LAK on r2SCAN geometries gives an In atom (bonded to 5 O; 2.54 Å from the defect) at an O vacancy (charge +2; the missing O was bonded to 3 In; nearest metals In at 2.1 Å, In at 2.5 Å, In at 3.3 Å, In at 3.4 Å and In at 3.5 Å) in In₂O₃ in the amorphous phase (remark: such values missed their lab check, which had only other elements; a learned potential made the glass; includes a lasting rearrangement of the glass) a nuclear quadrupole interaction constant C_Q(¹¹⁵In) of 345 MHz.